Simulation summary

Ge1 La1 Ni1 (I41md, tetragonal), in the unit cell of LaIrGe | r²SCAN | electron-phonon resistivity at 300 K: 149 μΩ cm
Ag2 In2 Mg1 Sr1 (P-3m1, trigonal), applied [1-100]–[0001] shear of +3% | LDA (VWN) | average DOS within approximately ±0.2 eV of the Fermi level: 0.430 states/eV per atom
CsBe4P3 (P4/mmm) | r²SCAN | volume per atom: 17 Å3/atom
Al1 Cs1 F6 Zn1 (P312, trigonal) | LDA | calculated band gap Eg: 5.4 eV
K1 Mg4 Sb3 (P4/mmm, tetragonal) | PET-MAD-S 1.6+D3(BJ) (machine-learned potential) | incompressibility: 24 GPa
Ge1 Ni1 Zn1 (P4/nmm, tetragonal) | r²SCAN | ρ0λ along c: 9.606 10⁻¹⁶ Ω m²
ZrCuAl2 (Cmcm) | PBEsol (remark: without LO-TO splitting) | ω_max(Γ): 389 cm⁻¹
Bi1 Rb1 S1 Te1 (R3m, rhombohedral) | PBEsol (remark: doubtful) | mh* (harmonic average over directions): 0.840 m₀
Pt1 Sc1 Zn2 (Fm-3m, cubic) | vdW-DF3-opt1 | average DOS within approximately ±0.2 eV of the Fermi level: 0.362 states/eV per atom | avg. Fermi velocity vF: 6.483 10⁵ m/s
Al1 As1 S1 Zn1 (R3m, rhombohedral) | LDA | calculated min. direct gap: 1.108 eV
LiAgAl2Se4 (I-42m), +5.4% shear strain between [110] and [001] | r²SCAN | E(ε) − E(0): 4.342 meV atom⁻¹ | shearing stress: 1.090 GPa
Hg1 S4 Zn3 (Cm, monoclinic), at 1 GPa | HSE06 | lowest ω_opt(Γ) (< 0 if imaginary): 35.81 cm⁻¹
Cd1 S2 Zn1 (P3m1, trigonal), +2% biaxial strain parallel to (0001), zero out-of-plane strain | PBEsol | lowest ω_opt(Γ) (< 0 if imaginary): 55.14 cm⁻¹
cubic antiperovskite Mg3NAs | MS-B86bl | volume per atom: 15 Å3/atom
Mo1 S5 Se3 W3 (P3m1, trigonal), uniaxially strained by +1.6% along [11-20], zero transverse strain | GFN1-xTB (tight binding) (remark: doubtful: it relaxed to a cell whose proportions differ from the given one's by over 8%) | lowest ω_opt(Γ) (< 0 if imaginary): 14.08 cm⁻¹
Co1 In2 Pd1 Ti2 Zn2 (P-4m2, tetragonal) | r²SCAN+rVV10 | heat of formation: -0.3 eV/atom
C1 Mo1 N1 Ti1 (R3m, rhombohedral), at 7.5 GPa | OFR2 | average DOS within approximately ±0.2 eV of the Fermi level: 0.382 states/eV per atom | avg. Fermi velocity vF: 5.387 10⁵ m/s
Ge1 Si6 Sn1 (P-42m, tetragonal), -1.2% equibiaxial strain in (001) | r²SCANh | calculated min. direct gap: 0.608 eV
L12 NbRu3, -2.4% biaxial strain parallel to (111), zero out-of-plane strain | PBEsol | average DOS within approximately ±0.2 eV of the Fermi level: 0.995 states/eV per atom | avg. Fermi velocity vF: 5.286 10⁵ m/s | E(ε) − E(0): 39.99 meV atom⁻¹ | direction-averaged in-plane stress σip (positive for tension): -19.95 GPa
Mg2Cd3S5 (R3m), at 1 GPa | PET-OMat-S (machine-learned potential) | volume per atom: 24 Å3/atom
Ca1 Se1 Te3 Zn3 (R3m, rhombohedral), +0.8% equibiaxial strain in (0001) | r²SCAN (remark: without LO-TO splitting) | ω_max(Γ): 229 cm⁻¹
F6 Os1 Rb1 (R-3m, rhombohedral) | PBEsol (remark: doubtful) | mh* (harmonic average over directions): 7.299 m₀
SrPbF6 (R-3) | PBEsol | calculated min. direct gap: 3.035 eV
rock-salt TaC (Fm-3m), +4.5% uniaxial strain along [110] | r²SCAN | D_calc: 14.11 g cm⁻³ | mean nearest-neighbour distance: 2.218 Å | minimum first-shell distance around C: 2.218 Å | longest C–X distance (X = first-shell neighbor): 2.265 Å | average Poisson strain: -1.084 %; vs expt.: unstrained TaC (NaCl type, Fm-3m): density 14.5 g/cm³ (X-ray density)